Calculated properties

Crystal & Case & Functional & Remark & Result \\
\hline
amorphous InGaZnO4 & Ga atom (bonded to 5 O; to 4 O without the defect; 2.70 Å from the defect) at interstitial H (charge +1; as a hydroxyl; nearest metals Zn at 2.2 Å, Zn at 2.4 Å, In at 2.5 Å, Ga at 2.7 Å and Ga at 2.8 Å) & r2SCAN meta-GGA & such values missed their lab check; a learned potential made the glass & nuclear quadrupole coupling constant C_Q of ⁷¹Ga -9.8 MHz; asymmetry η$_Q$ of the quadrupole coupling tensor 0.87 \\
non-crystalline Ga$_2$O$_3$ & Ga atom (bonded to 5 O at 1.86 to 2.09 Å), defect-free, melt-quenched sample 3 & HSE06 on r2SCAN geometries & such values missed their lab check; a learned potential made the glass & nuclear quadrupole coupling constant C_Q of ⁷¹Ga 16.1 MHz \\